Calculations on tetragonal Gd5Sn3O (space group I4/mcm) with DFT (r2SCAN) yield a total spin magnetic moment with spin-orbit coupling of 37.85 μB per formula unit.
With r²SCAN shifted to the HSE06 gap, we obtain for monoclinic KBaCuH4 (space group P2_1/m) a long-wavelength index of refraction of 1.90, a high-frequency relative permittivity of 3.60, a n at 589 nm of 1.99, a zero-frequency electronic birefringence Δn(0) of 0.071, a birefringence at a wavelength of 589 nm of 0.088 and a V-number of 12.
With DFT (r2SCAN), we obtain for monoclinic ordered LaSn0.25Si0.75 (space group Cm) an occupation n_5p per Sn atom of 2.7, an occupied Sn 5p band centre relative to EF of -2.31 eV, an occupation n_3p per Si atom of 2.8 and an occupied Si 3p band centre relative to EF of -2.45 eV.
With DFT (r2SCAN), we obtain for orthorhombic SrYCu10 (space group Pmmm) a D(EF) of 0.46 per eV per atom.